We ran r²SCAN on CoB (Cmcm) and found that its electronic density of states near the Fermi level (within about 0.2 eV) is 0.325 states/eV per atom, its average vF is 3.295 10⁵ m/s, its unscreened plasma energy averaged over polarisation directions is 3.657 eV and its ρ × λ (directional average) is 13.39 10⁻¹⁶ Ω m². When Heusler ScPd₂Sn (Fm-3m) is calculated with SCAN+rVV10, the electronic density of states near the Fermi level (within about 0.2 eV) is 0.429 states/eV per atom and the average vF is 5.508 10⁵ m/s. When Pt₂AuIn (P4/mmm) is calculated with r2SCAN+SOC, the electronic density of states near the Fermi level (within about 0.2 eV) is 0.193 states/eV per atom. We ran HSE03 on Ir2CuAl (P4mm) (on the lattice of Ag2CuAl) and found that its electronic density of states near the Fermi level (within about 0.2 eV) is 0.673 states/eV per atom and its average vF is 3.874 10⁵ m/s. We ran r2SCAN+rVV10 on AgNi₂InSb (P3m1) and found that its electronic density of states near the Fermi level (within about 0.2 eV) is 0.340 states/eV per atom. We ran LDA on Au₇Ge (Fm-3m) and found that its electronic density of states near the Fermi level (within about 0.2 eV) is 0.275 states/eV per atom. When ScYInGa (P4mm) is calculated with r²SCAN, the electronic density of states near the Fermi level (within about 0.2 eV) is 0.503 states/eV per atom, the average vF is 4.177 10⁵ m/s, the unscreened plasma energy averaged over polarisation directions is 3.851 eV, the in-plane Drude plasma frequency is 3.915 eV, the Drude plasma frequency for light polarized along c is 3.719 eV and the ρ × λ (directional average) is 18.31 10⁻¹⁶ Ω m². We ran r2SCAN-L on PdCu₄Sb (F-43m) and found that its electronic density of states near the Fermi level (within about 0.2 eV) is 0.411 states/eV per atom. We ran r²SCAN on Y2Mn2Ga (Cmmm) and found that its electronic density of states near the Fermi level (within about 0.2 eV) is 0.821 states/eV per atom. When Lu3NbN4 (Cmmm) is calculated with optB86b-vdW, the electronic density of states near the Fermi level (within about 0.2 eV) is 0.255 states/eV per atom. When MgLaAg2 (R-3m) is calculated with r2SCAN+SOC, the electronic density of states near the Fermi level (within about 0.2 eV) is 0.769 states/eV per atom and the average vF is 4.642 10⁵ m/s. In experiments on unstrained MnS2 (Pa-3), the ordered moment is 5 μB (for Mn, 4.2 K). When manganese disulphide (R-3m) ((0001)-plane biaxial strain: +1.2%) is calculated with N12, the electronic density of states near the Fermi level (within about 0.2 eV) is 0.326 states/eV per atom, the average vF is 1.850 10⁵ m/s, the spin polarization near EF is -26.54 % and the maximum local spin moment is 2.808 Bohr magnetons. We ran r2SCAN+rVV10 on MoOBr₂I₂ (C2/m) and found that its electronic density of states near the Fermi level (within about 0.2 eV) is 0.272 states/eV per atom. When dihafnium sulfide (P6₃/mmc) is calculated with optPBE-vdW (remark: doubtful), the electronic density of states near the Fermi level (within about 0.2 eV) is 0.483 states/eV per atom. We ran HSE on Zr₆MnIn₂ (P-62m) and found that its electronic density of states near the Fermi level (within about 0.2 eV) is 0.753 states/eV per atom. When Ti3Te5Se (R3) is calculated with LDA, the electronic density of states near the Fermi level (within about 0.2 eV) is 0.474 states/eV per atom.